Within r2SCAN+rVV10, a surface Si atom (bonded to 4 Ni and Si, and to O of the adsorbate; level with the adsorbate-free surface's top heavy atom) beside intact adsorbed AlMe2(OiPr) on bare, unpassivated NiSi(010) (space group No. 62, Pnma setting, b shortest) (adsorption density 0.44 nm⁻²) (remark: the thin slab distorts; the surface is metastable, as it has a lower form; at best metastable, as a reacted form is lower) is found to have a smallest bonded Si–Ni distance of 2.26 Å, a distance from Si to its farthest bonded Ni neighbor of 2.38 Å, a d_Si-Si of 2.50 Å and a silicon–oxygen bond distance to the adsorbate of 1.75 Å. The C interstitial (C_{i}) in diamond-cubic germanium (at the measured lattice, charge +1, spin 1/2, about C2v symmetry, nucleus: Ge with 1 C at 1.95 Å and 3 Ge at 2.43 to 2.55 Å, 1.95 Å from the atom with the most spin, mean of 2 alike) was studied in HSE06 (remark: the isotropic part lacks core polarization), where its germanium-73 hyperfine tensor eigenvalue closest to zero equals 9.43 MHz, its germanium-73 hyperfine tensor eigenvalue with the middle absolute value equals 10.4 MHz and its germanium-73 hyperfine interaction along the principal axis of strongest coupling equals 11.4 MHz.